First-principles data

La₂CuZn₄ (space group P4/nmm); DFT-r2SCAN; ρ 7.00 g/cm3; ΔE vs. competing phases 129 meV per atom; E_coh per atom 2.75 eV/atom; D(EF) 0.69 per eV per atom